Calculated properties

[r²SCAN + Boltzmann transport with a constant relaxation time] bismuth rhenium oxide (BiRe₂O₆) (space group C2/c), relaxed using the r2SCAN functional, b the shortest axis and a the longest (remark: this method missed its lab check on Hall coefficients for a constant mean free path; so anisotropic that a polycrystal's value can lie far from the mean): 295 K ordinary Hall coeff. (low field, avg. over directions, − for electrons, + for holes) = -5.69 ×10⁻¹⁰ m³/C
[PBEsol ΔSCF on r²SCAN+rVV10 geometries] clean RuAl(110), Pt atom (in C8H12Pt; bonded to 3 C, and to Al and 2 Ru of the surface) of reacted Pt(MeCp)Me3 (split into C8H12Pt (on Al and Ru), CH3 (on Al and Ru) and H (on Ru)), 1.00 nm⁻² coverage (remark: not checked against measurements; other products may be lower; less sure for a transition metal in a compound): core-level Pt 4f7/2 binding-energy shift (relative to Pt bonded to 8 C in gaseous Pt(MeCp)Me3, after adding the adsorbate-free surface's work function) = -1.95 eV
[r²SCAN+rVV10] Si-doped antipolar orthorhombic Pbca HfO₂ with 3.12% of the cation sites occupied by Si, cell and ions relaxed to zero stress, single Hf₃₁SiO₆₄ SQS cell (remark: not checked against measurements): ΔE vs. Pca2_1 = -6.7 meV per formula unit
[PBE0-D3(BJ)//ωB97X-D3(BJ)] polar dissociation of an isolated AuCl(N₂) molecule by electron impact to isomerized Au(N₂)⁺ and Cl⁻ (remark: not checked against measurements): thermodynamic threshold energy at 0 K = 8.76 eV